First-principles data

1. AlV(BO$_{3}$)$_{2}$ [R$\bar{3}$, rhombohedral]: PBE ρ 3.75 g/cm3, formation energy ΔE$_{cp}$ relative to the most competing phases 41 meV/atom, energy of cohesion 6.49 eV per atom
2. NH4H2PCl2 [C2/m]: r2SCAN+D4 ρ 1.52 g/cm3, formation energy ΔE$_{cp}$ relative to the most competing phases 47 meV/atom